{"compound": "KPtCu", "space_group": "Cmcm", "method": "r²SCAN", "formation energy from the elements [eV/atom]": 0.42}
{"compound": "barium manganese bismuth antimonide (BaMnBiSb)", "space_group": "Imm2", "method": "r²SCAN", "formation energy from the elements [eV/atom]": -0.78}
{"compound": "rubidium manganese palladium fluoride (Rb₂MnPdF₆)", "space_group": "Fm3̄m", "method": "r²SCAN", "formation energy from the elements [eV/atom]": -2.60}
{"compound": "KAs2O3Cl", "space_group": "R3m", "method": "r2SCAN+rVV10", "formation energy from the elements [eV/atom]": -1.59}
{"compound": "double perovskite Ba₂MgMoO₆", "method": "r2SCAN+rVV10", "formation energy from the elements [eV/atom]": -2.96}
{"compound": "sodium copper selenide (NaCuSe)", "space_group": "P4/nmm", "method": "r²SCAN", "formation energy from the elements [eV/atom]": -0.72}
{"compound": "ScBC2", "space_group": "Amm2", "method": "r²SCAN", "formation energy from the elements [eV/atom]": 0.00}
{"compound": "RbFe2F6", "space_group": "Fmmm", "method": "r2SCAN+U", "formation energy from the elements [eV/atom]": -2.69}